Within mTASK, Pd3Ge (Pm-3m) (on the lattice of Pd3Sn) is found to have a density of states within about 0.2 eV of the Fermi level of 0.317 states/eV per atom and a mean Fermi velocity of 2.308 10⁵ m/s.

MnP-type vanadium monosulfide (+0.5% biaxial strain in the (001) plane) was studied in DFT (PBEsol), where its density of states within about 0.2 eV of the Fermi level equals 0.903 states/eV per atom, its energy relative to the unstrained cell equals 0.555 meV/atom and its mean in-plane stress, positive in tension equals 1.379 GPa.

HfTa2C2 (Immm) was studied in DFT (r2SCAN), where its formation energy equals -0.81 eV/atom.

ordered Zn0.5Hg0.5PbS2 (P-42m) was studied in DFT (LDA), where its lowest optical phonon at the zone centre (negative if imaginary) equals 19.30 cm⁻¹.

TaGa2Al (I4/mmm) was studied in DFT (r2SCAN), where its volume equals 15.5 Å³/atom.

Within PET-MAD-S 1.6 (machine-learned potential), Pd3Cu2Ge (Cmmm) (-3% uniaxial strain along [010], other dimensions held) is found to have a lowest optical phonon at the zone centre (negative if imaginary) of 97.69 cm⁻¹.

La6InAgZn4 (I4/mmm) (+1.2% uniaxial strain along [001]) was studied in PET-OMat-S (machine-learned potential), where its volume equals 27.7 Å³/atom.

NaBi2TaO6 (R3) was studied in r2SCAN+D3(BJ)-ATM, where its mean electronic relative permittivity equals 5.060, its long-wavelength refractive index (mean over directions) equals 2.249 and its birefringence (extraordinary less ordinary index) equals -0.106.

magnesium selenate (I-4) was studied in DFT (r2SCAN), where its static dielectric constant equals 3.6.

Within DFT (LDA), InAlSe2Te (Cm) (+0.8% biaxial strain in the (001) plane) is found to have a density of states within about 0.2 eV of the Fermi level of 0.083 states/eV per atom.

Within SOGGA, NiAs-type IrSn (P63/mmc) (+1.5% biaxial strain in the (11-20) plane) (remark: without LO-TO splitting) is found to have a highest zone-center phonon frequency of 180 cm-1.

Within DFT (PBEsol), Pd3ZnO6 (Cmmm) is found to have a lowest optical phonon at the zone centre (negative if imaginary) of 97.00 cm⁻¹, a mean lattice thermal conductivity at 300 K of 17.72 W/(m K) and a mean lattice thermal conductivity at 300 K with a single isotope of each element of 18.33 W/(m K).

Within HISS+SOC, Ba2Rh (P-3m1) is found to have a density of states within about 0.2 eV of the Fermi level of 0.596 states/eV per atom and a mean Fermi velocity of 4.888 10⁵ m/s.

Cs2PbClI3Br2 (Fmm2) was studied in hybrid DFT (HSE06) (remark: doubtful: the cell and its end members may not have kept one structure), where its energy of mixing from Cs2PbClBr5 and Cs2PbClI5 in the I4mm structure equals 3.627 meV/atom.

SrMg2Sn2 (I4/mmm) was studied in LAK, where its volume equals 29.0 Å³/atom.

B2 TiCo (Pm-3m) (+3% biaxial strain in the (110) plane) was studied in DFT (r2SCAN), where its lowest optical phonon at the zone centre (negative if imaginary) equals 213.9 cm⁻¹.